DFT results

| compound | space group | theory | lowest zone-centre optic mode frequency (negative when imaginary) [1/cm] | average high-frequency dielectric constant | isotropically averaged refractive index n(λ → ∞) | extraordinary minus ordinary refractive index | expt. |
|---|---|---|---|---|---|---|---|
| 9R-ZnS | R3m | GGA-PBEsol | 63.77 | 6.046 | 2.459 | 0.017 | ZnS (cubic, F-43m): electronic permittivity = 5.1 (298 K); ZnS (phase not stated): refractive index = 2.36 (Ag-activated scintillator); ZnS (wurtzite, P63mc): size of the birefringence = 0.02 |